First-principles data

r²SCAN run on AcGeBO5 (P3_121) finished: calculated direct gap E_g,dir with spin-orbit coupling included = 4.63 eV
r2SCAN+rVV10 run on SnTlK2Cl5 (Cmc2_1) finished: calculated direct gap E_g,dir with spin-orbit coupling included = 2.86 eV
r²SCAN run on Ba4PdRe2O12 (C2/m) finished: calculated direct gap E_g,dir with spin-orbit coupling included = 1.38 eV
r2SCAN+rVV10 run on CsBeAuS2 (Cmme) finished: calculated direct gap E_g,dir with spin-orbit coupling included = 1.39 eV
r²SCAN run on ScPdAcSe3 (P2_1/m) finished: calculated direct gap E_g,dir with spin-orbit coupling included = 0.17 eV
r2SCAN+rVV10 run on K2Y2HfTe6 (C2/m) finished: calculated direct gap E_g,dir with spin-orbit coupling included = 1.32 eV
r2SCAN+rVV10 run on In3YLa2Te6 (C2/m) finished: calculated direct gap E_g,dir with spin-orbit coupling included = 0.88 eV
r2SCAN+rVV10 run on SnCa2Br6 (R-3m) finished: calculated direct gap E_g,dir with spin-orbit coupling included = 2.69 eV